Within PBEsol on r²SCAN geometries, B_i in amorphous Zr41Si11N48 (relaxed from the largest voids, mean over sites) (remark: not checked against measurements; a learned potential made the glass) is found to have a dissolution energy relative to bulk B of 0.33 eV.
Within RPBE on r²SCAN geometries, a manganese atom occupying a molybdenum lattice site in MoSi2 (space group I4/mmm) (remark: not checked against measurements; may not be converged with the cell's size) is found to have a dissolution energy of Mn with elemental bulk Mn and Mo as reference states of 0.88 eV.
Within DFT-r2SCAN, an osmium atom occupying a ruthenium lattice site in Al3Ru2 (space group I4/mmm) (rich limits set by the pure elements or spontaneous vacancies, ignoring other compounds) (remark: not checked against measurements) is found to have a dissolution energy of Os from bulk Os (Ru-rich) of 0.52 eV and a dissolution energy of Os from bulk Os (Al-rich) of -1.40 eV.
Within RPBE on r²SCAN geometries, an extra Sb atom in amorphous Ta50N32O18 (relaxed from the largest voids, mean over sites) (remark: not checked against measurements; a learned potential made the glass; the glass settled further at some sites) is found to have a dissolution energy relative to bulk Sb of 1.58 eV.
an extra Ge atom in organosilicate glass (SiCOH) with one methyl group to three Si (charge 0, mean over cells' lowest sites) was studied in r²SCAN+rVV10 on r²SCAN geometries (remark: not checked against measurements; the glass is a bond-switching model), where its dissolution energy relative to bulk Ge equals 2.01 eV and its dissolution energy with respect to a free Ge atom equals -2.05 eV.
Within RPBE on r²SCAN geometries, Au_i in amorphous Hf41Si11N48 (relaxed from the largest voids, mean over sites) (remark: not checked against measurements; a learned potential made the glass) is found to have a dissolution energy relative to bulk Au of 0.08 eV.
Within PBEsol on r²SCAN geometries, La on Cu's site in CuAl2 (space group I4/mcm) (rich limits set by the pure elements or spontaneous vacancies, ignoring other compounds) (remark: not checked against measurements; the whole cell distorts, so it may depend on the cell's size) is found to have a dissolution energy of La from bulk La (Cu-rich) of 3.16 eV and a dissolution energy of La from bulk La (Al-rich) of 2.64 eV.
Within DFT-r2SCAN, a scandium atom occupying a palladium lattice site in Pd2Si (space group P-62m) (the lowest of the inequivalent sites, rich limits set by the pure elements or spontaneous vacancies, ignoring other compounds) (remark: not checked against measurements) is found to have a dissolution energy of Sc from bulk Sc (Pd-rich) of -0.84 eV and a dissolution energy of Sc from bulk Sc (Si-rich) of -1.88 eV.
Nb on Ti's site in TiAlN2 (space group I41/amd) (an ordered alloy) was studied in PBEsol on r²SCAN geometries (remark: not checked against measurements), where its dissolution energy of Nb with elemental bulk Nb and Ti as reference states equals 1.59 eV.
Within r²SCAN+rVV10 on rescaled r²SCAN geometries, the V_Si–S complex in TiSi2 (space group Cmcm) (the lowest of the inequivalent Si sites, S next to 8 Si and 4 Ti, including the vacancy's formation, S taken from H2S with release of H2, removed Si referred to the pure element) (remark: not checked against measurements) is found to have a dissolution energy neglecting zero-point vibrations of 0.95 eV and an E_sol incl. r2SCAN ZPE of 0.85 eV.
Within PBEsol on r²SCAN geometries, Ti_i in amorphous Mo2C (relaxed from the largest voids, mean over sites) (remark: not checked against measurements; a learned potential made the glass) is found to have a dissolution energy relative to bulk Ti of -0.17 eV.
Substitutional bismuth in Ti (space group P63/mmc) was studied in PBEsol on r²SCAN geometries (remark: not checked against measurements), where its dissolution energy of Bi, referenced to bulk Bi equals -0.26 eV.